DFT results

Calculations on Mg4ZrTi3O12 (space group P-1) with DFT-LDA (remark: doubtful: it includes the strain energy of another functional's geometry) yield an alloy formation enthalpy from the Pnma parent compounds MgTiO3 and MgZrO3 of 10.58 meV per atom.